Au2NiSc3 [No. 164], platinum at the gold position (Pt_Au) (site 3 of 3), doped with 8.33% platinum by TASK => mean density of states in a window of roughly ±0.4 eV centred on E_F 0.607 states/eV per atom